First-principles data

1. Sr$_3$Ga$_2$N$_4$ (space group Pnna): r²SCAN bulk modulus 89 GPa
2. melilite-type Y$_2$Be$_2$SiO$_7$: LDA bulk modulus 180 GPa
3. columbite-type CdTa$_2$O$_6$: r2SCAN+rVV10 total magnetic moment per atom 0.00 μB/atom
4. Nb$_3$Al$_2$N (space group P4$_1$32): r²SCAN formation energy per atom -0.80 eV atom⁻¹
5. RhPt (space group R$\bar{3}$m): r²SCAN total magnetic moment per atom 0.00 μB/atom
6. gadolinium gallium garnet (Gd$_3$Ga$_5$O$_{12}$), point defect Mg$_\text{i}$: r²SCAN (remark: with the framework broken) binding energy of a single interstitial Mg atom -2.26 eV
7. TaNb2Mo2 (space group Cmcm), (010) surface: r²SCAN r2SCAN-calculated energy of nondissociative adsorption of H$_2$O -0.61 eV
8. LaB$_2$O$_4$Cl (space group P$\bar{1}$): an optimally tuned hybrid (PBE-based) tuned fraction of short-range exact exchange 44.4 %, second central moment of the Wannier function used in the tuning procedure 1.48 Å²
9. La$_9$Al$_5$S$_{21}$ (space group R3): r2SCAN+U ΔSCF, scaled to measurement estimated E$_{abs}$ (Ce³⁺, lowest 4f→5d) 2.80 eV
10. CdAl$_4$P$_4$Se (space group Cm): r2SCAN+rVV10 formation energy per atom -0.70 eV atom⁻¹
11. Ti$_5$VC$_6$ (space group C2/m), point defect P$_\text{i}$: r²SCAN (remark: with one C atom pushed out of its site) binding energy of a single interstitial P atom -3.78 eV, relaxation volume of one P interstitial 17.2 Å3
12. MAX-phase Zr$_2$InN, (10$\bar{1}$0) surface plane: the study of adsorption in HSE06+D4 (starting from r2SCAN's structures) HSE06+D4 adsorption energy of hydrogen -0.79 eV
13. beta-Li$_3$PO$_4$: HSE06 theoretical smallest direct gap 8.10 eV, ρ 2.50 g/cm³, energy relative to competing phases -145 meV per atom [measured: density 2.48 g/cm³ (lithiophosphate, X-ray); Li3PO4 (γ, Pnma): band gap 8.0 eV (single crystal)]
14. La3PtCl3 (space group I4132), (110) surface: r²SCAN r2SCAN-calculated energy of nondissociative adsorption of CH$_4$ -0.22 eV
15. FeCo$_6$ (space group I4/mmm): r²SCAN shear modulus 109 GPa, modulus of elasticity in tension 277 GPa
16. MgAl$_2$O$_4$ (space group P2$_1$/c): r²SCAN theoretical bandgap energy 4.66 eV
17. ordered Hg$_{0.5}$Zn$_{0.5}$S (space group R3m): HSE06 theoretical bandgap energy 1.42 eV
18. Gd$_5$Ru$_2$O$_{12}$ (space group C2/m): r²SCAN elongation of the Wulff shape 1.19, flatness of the Wulff polyhedron 1.139, area fraction of the dominant facet family in the Wulff shape 51 %, area-weighted mean surface energy from the Wulff construction 1.18 J/m2, E$_{form}$ (5 nm NP) -2.791 eV atom⁻¹, sphericity of the Wulff shape 0.87
19. DySbTe$_3$ (space group R3m): HSE06+D3 (remark: 4f levels left out) theoretical bandgap energy 0.78 eV
20. TaCoB (space group Pmmn): r²SCAN formation energy per atom -0.60 eV atom⁻¹
21. LaNi2Rh3 (space group P6/mmm), (10-10) surface, no spin: r²SCAN surface energy σ 2.00 J/m2
22. Ba$_3$SrSb$_2$O$_9$ (space group P$\bar{1}$), (0 1 0) surface plane: r²SCAN surface energy σ 0.98 J/m2
23. CrB-type ThIr: r²SCAN RMS Fermi velocity v$_F$,rms 6.82 10⁵ m/s, ω$_p$,a 5.64 eV, plasma frequency along the b axis 4.86 eV, intraband plasma frequency for c-axis polarisation 6.12 eV
24. Ti4NbIn3 (space group I4/mmm): r²SCAN ρ 7.08 g/cm³, energy relative to competing phases 6 meV per atom, atomization energy per atom 4.28 eV atom⁻¹, D(E$_F$) 0.48 per eV per atom
25. Ba$_3$MgNb$_2$O$_9$ (space group P$\bar{3}$m1): r²SCAN ρ 6.19 g/cm³, energy relative to competing phases -57 meV per atom, atomization energy per atom 6.28 eV atom⁻¹ [measured: density 6.211 g/cm³ (perovskite, theoretical density from lattice constants)]
26. Nb$_2$W$_3$Mo$_4$ (space group P$\bar{3}$m1), (01$\bar{1}$6) surface plane: r²SCAN vacuum work function 4.00 eV
27. Be$_2$AsN$_3$ (space group Cmc2$_1$), (0 0 1) surface plane: r²SCAN (remark: may be polar) surface energy σ 2.13 J/m2
28. KBiO$_2$ (space group C2/c): r²SCAN bulk modulus 33 GPa
29. V$_2$Si$_2$O$_7$ (space group P$\bar{1}$): r2SCAN+U shear modulus 80 GPa, modulus of elasticity in tension 209 GPa
30. NiGeSb (space group Pbca), (010) surface: RPBE (remark: on (010), nearest to Ge and Ni) dissociative adsorption barrier of gas-phase N$_2$ (RPBE) 4.18 eV, transition-state energy E$_{TS}$ for dissociative adsorption of N$_2$ with the RPBE functional 4.18 eV, final-state energy E$_{FS}$ for N$_2$ dissociation (adjacent fragments, RPBE) 3.60 eV
31. yavapaiite-type BaGe(PO4)2 (space group C2/m), (11-2) surface: r²SCAN semilocal IP 8.08 eV, semi-local DFT electron affinity (EA) 2.73 eV
32. GaPrBa<sub>2</sub>S<sub>5</sub> (space group No. 46): HSE06 (remark: 4f levels left out) theoretical bandgap energy 2.82 eV